Computed values

Task: estimate the harmonic transition-state theory on rev-vdW-DF2 result for CH3CH2I* decomposition to C2H5* + I* over Rh(111) in the presence of coadsorbed ethylcyclopentadienyl (EtCp) at 1.9 nm⁻² (periodic surface cell of 1.57 square nanometres) (remark: this method missed its lab check on clean surfaces' barriers; any barrier to entering the layer is left out).
Answer: log10 of the reactive sticking probability at 300 °C, assuming no blocking by the layer 0.0

Q: What does harmonic transition-state theory on RPBE//rev-vdW-DF2 give for the reaction NH3* → NH2* + H* on Mo(321) precovered with 7.2 Br per nm² (1.11 nm² cell) (remark: any barrier to entering the layer is left out)?
A: The log10 of the reactive sticking probability at 300 °C, assuming no blocking by the layer is -8.2.